formula & space group & functional & remark & energy of mixing ΔE_mix (reference states: ScInN2 and ScAlN2, both in space group Pmmn) [meV/atom] \\
\hline
ordered Sc0.5Al0.25In0.25N & #25 & DFT-LDA & doubtful: the cell and its end members may not have kept one structure & 64.88 \\